| formula | space group | functional | onset of direct absorption at 1 per μm [eV] | computed onset above band gap [eV] | onset of direct absorption at 10 per μm [eV] | direct absorption at 589 nm [per μm] | efficiency of an ideal solar cell 0.5 μm thick by direct absorption [%] |
|---|---|---|---|---|---|---|---|
| monoclinic Tl2CdCoF6 | P2/m, No. 10 | r2SCAN+U shifted to the HSE06 gap | 4.80 | 1.07 | 5.42 | 0.00 | 0.0 |